DFT results

When NaAc4Co3O12 [Im-3, #204] is calculated with r2SCAN+U, the net spin moment is 0.20 μB per atom.

When Sc2MnCuGa4 [Amm2, #38] is calculated with DFT (r2SCAN), the net spin moment is 0.00 μB per atom.

We ran DFT (r2SCAN) on YSc3 [Imm2] and found that its net spin moment is 0.67 μB per atom.

When CoIr6Ga5 [Immm, #71] is calculated with DFT (r2SCAN), the net spin moment is 0.21 μB per atom.

We ran DFT (r2SCAN) on La6CoSn2 [Fm-3m] and found that its net spin moment is 0.00 μB per atom.

We ran r2SCAN+U+rVV10 on FeUI6 [C2/m, #12] and found that its net spin moment is 0.00 μB per atom.

When ScNiRhSn [F-43m, #216] is calculated with DFT (r2SCAN), the net spin moment is 0.00 μB per atom.

When LaFe2Ga8 [Pbam, #55] is calculated with DFT (r2SCAN), the net spin moment is 0.00 μB per atom.

When Ni5Ir [Amm2, #38] is calculated with DFT (r2SCAN), the net spin moment is 0.75 μB per atom.

We ran r2SCAN+U on TlMn(BO3)2 [P-1, #2] and found that its net spin moment is 0.00 μB per atom.

When cupric phosphate [R3, #146] is calculated with DFT (r2SCAN), the net spin moment is 0.00 μB per atom.

When SrCu2F8 [I-4, #82] is calculated with DFT (r2SCAN), the net spin moment is 0.00 μB per atom.

We ran r2SCAN+U on chromium(III) metaphosphate [P2_1/c, #14] and found that its net spin moment is 0.00 μB per atom.

When Sr3Ce(CO3)3(PO4) [R3m, #160] is calculated with r2SCAN+U, the net spin moment is 0.05 μB per atom.

We ran r2SCAN+rVV10 on K3Ce2ThSe6 [C2/m] and found that its net spin moment is 0.00 μB per atom.

When Sc3Ge2 [P4/mbm] is calculated with DFT (r2SCAN), the net spin moment is 0.00 μB per atom.